Calculated properties

formula; symmetry; case; method; remark; result; experiment
AgAuSe; P2₁/m, no. 11; -; DFT (PBEsol); -; V/N 23 Å3/atom; -
HfTi₃P₄; Pm3̄m, no. 221; -; DFT-LDA; -; V/N 15 Å3/atom; -
In₂Al₂AsSb₃; R3m, no. 160; -; r2SCAN meta-GGA; -; V/N 31 Å3/atom; -
NiCu2Zn; P4/mmm; -; r2SCAN meta-GGA; -; "phonon contribution to the basal-plane electrical resistivity at 300 K 3.241 uOhm cm; phonon-limited resistivity along the c axis at 300 K 7.291 uOhm cm; λ 0.116; electron mean free path λ (300 K) 29.58 nm"; -
Zn₂Cd₂OTe₃; C2, no. 5; -; r2SCAN meta-GGA; without LO-TO splitting; highest phonon wavenumber at q = 0 (without LO–TO splitting) 446 cm⁻¹; -
LaRh₂AsP; I4mm, no. 107; -; DFT (PBEsol); -; "ρ_0λ within the basal plane 12.50 10⁻¹⁶ Ω m²; ρλ product along [001] 10.77 10⁻¹⁶ Ω m²; ν_H 0.327; polycrystalline longitudinal sound velocity 4.496 km s⁻¹; polycrystalline shear wave velocity 2.279 km s⁻¹; Debye temperature from elastic constants 292.0 K"; -
CdCu₂SiSe₄; I4̄2m, no. 121; -; r2SCAN meta-GGA; -; wavenumber of the lowest-lying optical phonon at the Brillouin zone centre (negative if imaginary) 46.81 cm⁻¹; -
Ba2Ag2AsP; P-6m2; -; DFT (PBEsol); -; formation enthalpy -0.8 eV atom⁻¹; -
Mo2CuAl5; P4/mmm; -; DFT (PBEsol); doubtful; "phonon contribution to the basal-plane electrical resistivity at 300 K 39.69 uOhm cm; phonon-limited resistivity along the c axis at 300 K 20.09 uOhm cm; λ 0.139; electron mean free path λ (300 K) 23.41 nm"; -
AgH₃NI; P2₁/m, no. 11; -; r2SCAN meta-GGA; -; mean separation ⟨d⟩ between iodine and its 4 closest neighbors 2.850 angstrom; -
CaNiAgSi₂; I4̄m2, no. 119; cell parameters taken from CaNiCuSi₂; HSE12s; without LO-TO splitting; highest phonon wavenumber at q = 0 (without LO–TO splitting) 464 cm⁻¹; -
Ge₂N₂O; Cmc2₁, no. 36; -; DFT-LDA; -; "mean electronic dielectric constant ε_∞ 4.084; directionally averaged long-wavelength refractive index 2.021"; Ge2N2O (phase not stated): refractive index 1.8 (film, GeO2 layer nitrided by long ammonia anneal)
InAlGa₂Se₆; Cm, no. 8; -; r2SCAN meta-GGA; -; electron band mass 0.15 m_e; -
KBe₄As₃; P4/mmm, no. 123; -; DFT (PBEsol); -; electron band mass 0.39 m_e; -
BiSb₃Nb₄O₁₆; P1, no. 1; -; r2SCAN meta-GGA; -; theoretical minimum direct band gap 2.730 eV; -
SrCaCdTeO6; Cm; -; DFT (PBEsol); -; V/N 13 Å3/atom; -
TaMo₃N₄; P3̄m1, no. 164; -; optB88-vdW; -; formation enthalpy -0.9 eV atom⁻¹; -
Ca₂Pd₄SiGeSb₂; Amm2, no. 38; -; vdW-DF-cx; -; theoretical energy band gap 0.0 eV; -
Lu2TiO5; C2/c; -; HSE06+BSE; doubtful; "binding energy of the first direct exciton 0.709 eV; optical gap (lowest bright exciton) 4.196 eV; index of refraction at 589 nm (excitons included) 2.245"; -
LiSbAs₂; I4̄2d, no. 122; -; DFT (PBEsol); -; "m_h* (harmonic average over directions) 0.182 m_e; G_Hill 9.92 GPa; VRH-averaged elastic modulus E 27.10 GPa; single-crystal elastic constant C11 41.61 GPa; single-crystal elastic constant C12 25.56 GPa"; -
Ge₂STe₃; Cm, no. 8; under biaxial strain of +1.6% in the (001) plane; rVV10; "doubtful: it relaxed to a cell whose proportions differ from the given one's by over 8%; without LO-TO splitting"; highest phonon wavenumber at q = 0 (without LO–TO splitting) 337 cm⁻¹; -
LaYPd₂; Amm2, no. 38; -; DFT-LDA; -; "N(E) within ~0.2 eV of E_F 0.678 states/eV per atom; average Fermi velocity 4.414 10⁵ m/s"; -
Cs₂Cd₂SPo₂; C2/m, no. 12; under uniaxial strain of +3% in the [001] direction, other dimensions fixed; DFT (PBEsol); without LO-TO splitting; highest phonon wavenumber at q = 0 (without LO–TO splitting) 307 cm⁻¹; -
Hf2SiGeO8; I-4m2; -; r2SCAN meta-GGA; -; "theoretical density 7.237 g/cc; mean distance to the closest neighbouring atom 1.754 angstrom; lattice constant a 6.632 angstrom; cell length c 6.111 angstrom; mean separation ⟨d⟩ between silicon and its 4 closest neighbors 1.631 angstrom; mean separation ⟨d⟩ between germanium and its 4 closest neighbors 1.732 angstrom"; -